r²SCAN+rVV10 run on CsPSe4 (C2/m, no. 12) (remark: the crystal is unstable) finished: energy released on O2 uptake = 6.82 eV per molecule
r²SCAN+rVV10 run on Cs5Pb3F15 (P63mc) finished: total magnetic moment per atom = 0.00 Bohr magnetons per atom